Calculated properties

crystal, space group, method, result
monoclinic Sc-Co-Zn compound Sc₄CoZn, "C2/c, #15", r2SCAN meta-GGA, average Sc Bader charge 1.20 e; average Co Bader charge -2.47 e; average Zn Bader charge -2.33 e
monoclinic CuNiFeTe₃ (copper nickel iron telluride), "P2₁/m, #11", r2SCAN+rVV10, average Cu Bader charge 0.16 e; average Ni Bader charge -0.11 e; average Fe Bader charge 0.69 e; average Te Bader charge -0.25 e
C18H14N2O6, P-1, r2SCAN+rVV10, average C Bader charge 0.30 e; average H Bader charge 0.08 e; average O Bader charge -0.95 e; average N Bader charge -0.48 e
cubic Ir-Pd-Cu-Ga compound IrPdCuGa, "F4̄3m, #216", r2SCAN meta-GGA, average Ir Bader charge -0.75 e; average Pd Bader charge -0.31 e; average Cu Bader charge 0.30 e; average Ga Bader charge 0.76 e
Tb2Co7B3, P6/mmm, r2SCAN meta-GGA, average Tb Bader charge 1.50 e; average Co Bader charge -0.22 e; average B Bader charge -0.49 e
monoclinic RbKGeSeS₂, "C2/m, #12", r2SCAN+rVV10, average Rb Bader charge 0.83 e; average K Bader charge 0.83 e; average Ge Bader charge 1.30 e; average Se Bader charge -0.93 e; average S Bader charge -1.01 e
Cs2ReI6, Fm-3m, r2SCAN+rVV10, average Cs Bader charge 0.83 e; average Re Bader charge 1.03 e; average I Bader charge -0.45 e
C12H8Br2O4S2, C2/c, r2SCAN+rVV10, average C Bader charge 0.28 e; average H Bader charge 0.07 e; average O Bader charge -1.14 e; average S Bader charge 0.32 e; average Br Bader charge -0.01 e
SrNi4Sn6, I-42m, r2SCAN meta-GGA, average Sr Bader charge 1.31 e; average Ni Bader charge -0.38 e; average Sn Bader charge 0.03 e
Cu2HfTe2Se, C2/m, r2SCAN meta-GGA, average Cu Bader charge 0.18 e; average Hf Bader charge 1.85 e; average Te Bader charge -0.60 e; average Se Bader charge -1.01 e
Na3Ba2PaS6, C2/m, r2SCAN+rVV10, average Na Bader charge 0.87 e; average Ba Bader charge 1.46 e; average Pa Bader charge 2.36 e; average S Bader charge -1.31 e
tetragonal TiNi₁₄Si (titanium nickel silicide), "P4/mmm, #123", r2SCAN meta-GGA, average Ti Bader charge 1.42 e; average Ni Bader charge -0.13 e; average Si Bader charge 0.40 e
tetragonal Ca-Ga-Sn compound Ca₅Ga₂Sn, "I4/mcm, #140", r2SCAN meta-GGA, average Ca Bader charge 1.30 e; average Ga Bader charge -1.90 e; average Sn Bader charge -2.72 e
orthorhombic FrH₂AsO₄, "Fdd2, #43", r2SCAN meta-GGA, average Fr Bader charge 0.93 e; average H Bader charge 0.66 e; average As Bader charge 2.81 e; average O Bader charge -1.26 e
SrPt3Ge2, P6/mmm, r2SCAN meta-GGA, average Sr Bader charge 1.47 e; average Pt Bader charge -0.79 e; average Ge Bader charge 0.44 e
rhombohedral Ca₂RhB (calcium rhodium boride), "R3m, #160", r2SCAN+rVV10, average Rh Bader charge -1.34 e; average B Bader charge -0.40 e
rhombohedral CaReBr₆ (calcium rhenium bromide), "R3̄, #148", r2SCAN+rVV10, average Ca Bader charge 1.57 e; average Re Bader charge 1.51 e; average Br Bader charge -0.51 e
monoclinic LaAs₂ (lanthanum arsenide), "P2₁/c, #14", r2SCAN+rVV10, average La Bader charge 1.62 e; average As Bader charge -0.81 e
monoclinic Ba₂ZnFe₂F₁₄ (barium zinc iron fluoride), "Pc, #7", r2SCAN+U, average Ba Bader charge 1.78 e; average Zn Bader charge 1.57 e; average Fe Bader charge 2.17 e; average F Bader charge -0.68 e
tetragonal BaH(OH), "P4/nmm, #129", r2SCAN meta-GGA, average Ba Bader charge 1.52 e; average O Bader charge -1.35 e; average H Bader charge -0.09 e
orthorhombic Hf-Ti-Rh compound Hf₂TiRh₃, "Immm, #71", r2SCAN meta-GGA, average Hf Bader charge 1.63 e; average Ti Bader charge 1.49 e; average Rh Bader charge -1.59 e
orthorhombic CsCeCoS₃ (cesium cerium cobalt sulfide), "Cmcm, #63", r2SCAN+rVV10, average Cs Bader charge 0.82 e; average Ce Bader charge 1.89 e; average Co Bader charge 0.76 e; average S Bader charge -1.16 e
orthorhombic Sc₂Pt₄AlGe (scandium platinum aluminum germanide), "Amm2, #38", r2SCAN meta-GGA, average Sc Bader charge 1.70 e; average Pt Bader charge -1.42 e; average Al Bader charge 1.98 e; average Ge Bader charge 0.31 e
hexagonal Sc-Zr-Cd compound ScZrCd₆, "P6̄m2, #187", r2SCAN meta-GGA, average Sc Bader charge 1.44 e; average Zr Bader charge 1.27 e; average Cd Bader charge -0.45 e
CsAu(SeO4)2, C2/m, r2SCAN meta-GGA, average Cs Bader charge 0.94 e; average Au Bader charge 1.34 e; average Se Bader charge 2.90 e; average O Bader charge -1.01 e
tetragonal Ti₂GaSb₃ (titanium gallium antimonide), "P4̄m2, #115", r2SCAN meta-GGA, average Ti Bader charge 1.26 e; average Ga Bader charge -0.27 e; average Sb Bader charge -0.75 e
Cu2Fe3Nb(PO4)6, P1, r2SCAN+U, average Cu Bader charge 1.38 e; average Fe Bader charge 2.07 e; average Nb Bader charge 2.98 e; average P Bader charge 3.90 e; average O Bader charge -1.47 e
HgBeTe2, Cm, r2SCAN+rVV10, average Hg Bader charge 0.16 e; average Be Bader charge 1.55 e; average Te Bader charge -0.85 e
K2LiCoH6, P-3m1, r2SCAN meta-GGA, average K Bader charge 0.82 e; average Li Bader charge 0.86 e; average Co Bader charge 0.41 e; average H Bader charge -0.48 e
tetragonal Zr-Fe-Cu compound Zr₆FeCu, "I4/mmm, #139", r2SCAN meta-GGA, average Zr Bader charge 0.48 e; average Fe Bader charge -1.39 e; average Cu Bader charge -1.27 e
tetragonal Zr-Pt compound Zr₄Pt, "I4/mmm, #139", r2SCAN meta-GGA, average Zr Bader charge 0.52 e; average Pt Bader charge -1.88 e
La2ScAg2, P4/mbm, r2SCAN meta-GGA, average La Bader charge 1.19 e; average Sc Bader charge 0.68 e; average Ag Bader charge -1.53 e